DFT results

Within binary-encounter-Bethe (BEB) theory on Hartree-Fock orbitals with an ωB97M-V threshold, gaseous Si2F6 (name: hexafluorodisilane) (remark: not checked against measurements) is found to have an electron-impact total ionization cross section (TICS) at 15 eV of 0.123 Å², an electron-impact total ionization cross section (TICS) at 20 eV of 0.561 Å², an electron-impact total ionization cross section (TICS) at 30 eV of 3.36 Å², an electron-impact total ionization cross section (TICS) at 50 eV of 6.79 Å², an electron-impact total ionization cross section (TICS) at 70 eV of 8.37 Å² and an electron-impact total ionization cross section (TICS) at 100 eV of 9.19 Å². gaseous BOF (name: fluorooxoboron) was studied in binary-encounter-Bethe (BEB) theory on Hartree-Fock orbitals with an ωB97M-V threshold (remark: not checked against measurements), where its electron-impact total ionization cross section (TICS) at 15 eV equals 0.153 Å², its electron-impact total ionization cross section (TICS) at 20 eV equals 0.680 Å², its electron-impact total ionization cross section (TICS) at 30 eV equals 1.82 Å², its electron-impact total ionization cross section (TICS) at 50 eV equals 3.06 Å², its electron-impact total ionization cross section (TICS) at 70 eV equals 3.56 Å² and its electron-impact total ionization cross section (TICS) at 100 eV equals 3.76 Å². gaseous ClO2F (name: fluorodioxochlorine) was studied in binary-encounter-Bethe (BEB) theory on Hartree-Fock orbitals with an ωB97M-V threshold (remark: not checked against measurements), where its electron-impact total ionization cross section (TICS) at 15 eV equals 0.0958 Å², its electron-impact total ionization cross section (TICS) at 20 eV equals 0.732 Å², its electron-impact total ionization cross section (TICS) at 30 eV equals 2.42 Å², its electron-impact total ionization cross section (TICS) at 50 eV equals 4.42 Å², its electron-impact total ionization cross section (TICS) at 70 eV equals 5.29 Å² and its electron-impact total ionization cross section (TICS) at 100 eV equals 5.67 Å². Within binary-encounter-Bethe (BEB) theory on Hartree-Fock orbitals with an ωB97M-V threshold, gaseous CF3OH (name: trifluoromethanol) (remark: not checked against measurements) is found to have an electron-impact total ionization cross section (TICS) at 15 eV of 0.0488 Å², an electron-impact total ionization cross section (TICS) at 20 eV of 0.409 Å², an electron-impact total ionization cross section (TICS) at 30 eV of 2.03 Å², an electron-impact total ionization cross section (TICS) at 50 eV of 4.16 Å², an electron-impact total ionization cross section (TICS) at 70 eV of 5.18 Å² and an electron-impact total ionization cross section (TICS) at 100 eV of 5.73 Å².